Computed values

ZrTiN [Pmn2₁]; PBE (remark: without LO-TO splitting); maximum zone-center phonon frequency (no LO-TO splitting) 560 cm^-1